Computed values

With PBEsol, we obtain for neutral V_Mg in MgP2 (Pna21) (magnesium-rich, 48 atoms/cell) a defect formation enthalpy ΔHf of 3.57 eV.
Calculations on the (11-20) facet of YAlCO (R-3m) (8.6 Å thick layer) with HSEsol yield a VBM depth below vacuum of 3.62 eV.
Calculations on neutral V_Mg (4-fold site) in CaMg2AsSb (P3m1) (supercell size: 45 atoms, reference: pure elements) with r2SCAN+rVV10+SOC (remark: doubtful) yield a defect formation enthalpy ΔHf of 2.68 eV.
Calculations on the (010) facet of Hf2Mo3Si4 (P21/c) (13.4 Å thick layer) with HSEsol yield a WF of 3.80 eV.
With PBEsol, we obtain for Si_N in MgHfN2 (R-3m) (1 out of 14) a calculated widest DOS gap near the Fermi level EF of 0.472 eV and a calculated energy gap between occupied and unoccupied states of 0.000 eV.
With PBEsol+DMFT, we obtain for a neutral Hf vacancy in Hf2CrRh (P4/mmm) (32-atom cell) a largest persistent d-electron local moment in the paramagnet of 2.026 μ_B and a max. instantaneous d moment of 2.731 μ_B.
With HISS+SOC, we obtain for Te_Se in Bi2O2Se (bismuth oxyselenide) (I4/mmm) (doped with 7.69% tellurium) (remark: doubtful: the step to a band edge, which was taken from another method's bands, may not hold here) a calculated widest DOS gap near the Fermi level EF of 1.063 eV and a calculated energy gap between occupied and unoccupied states of 1.063 eV.
Calculations on the (001) facet of CoNiSi2 (P21) (4.4 Å thick layer) with vdW-DF2 yield a calculated band gap of 0.00 eV.
With revTPSS, we obtain for the (100) facet of MgPb4S4Se (Imm2) (8.1 Å thick layer) a VBM depth below vacuum of 4.53 eV.
With vdW-DF, we obtain for the (110) surface of BaCaCdPAs (Cmc21) (12.7 Å film) (remark: doubtful: it includes the strain energy of another functional's geometry) a surface energy σ of 0.93 J m⁻².
With r2SCAN, we obtain for the (110) facet of TaWGe2Si2 (P4/mmm) (4.6 Å thick layer) a mean nearest-neighbour (NN) spacing of 2.564 angstrom, a height difference between the highest and lowest nuclei in the film of 2.810 angstrom and a minimum atomic pair distance r_min of 2.518 angstrom.
Calculations on neutral Li_i in Cd6HgSe7 (R3m) (42-atom simulation cell) with r2SCAN yield a maximum change in position of a host atom of 0.136 angstrom.
With PBEsol, we obtain for La2RhSn4 (Amm2) a wavenumber of the lowest-lying optical phonon at the Brillouin zone centre (negative if imaginary) of 44.45 1/cm.
Calculations on neutral Mg_Zn (site 1 of 3) in Mg3CdZn3O7 (R3m) (supercell size: 42 atoms, reference: pure elements) with PBEsol yield a defect formation enthalpy ΔHf of -2.35 eV.
With r2SCAN, we obtain for Sc2PdCuAl4 (Amm2) a lattice parameter along the a axis of 6.662 angstrom, a unit cell dimension b of 4.148 angstrom and a c-axis length of 9.699 angstrom.
Calculations on the (11-20) facet of Ti2InN (R3m) (7.6 Å thick layer) with HISS yield a calculated band gap of 0.00 eV. Measurements on bulk Ti2InN (Cr2AlC type, P63/mmc) find a band gap of 0 eV (a metal, no gap).